Calculated properties

When ZrMn4Ge6 (Fmm2, No. 42) is calculated with HSE06, the theoretical energy gap is 0.0 eV.
When ZnInF5·7H2O (P-1, No. 2) is calculated with HSE06, the theoretical energy gap is 6.5 eV.
When Pd2Te (Pnma, No. 62) is calculated with HSE06, the theoretical energy gap is 0.0 eV.
We ran r2SCAN+U+rVV10 on Cs3Tl3VI8 (R-3m) and found that its theoretical energy gap is 2.9 eV.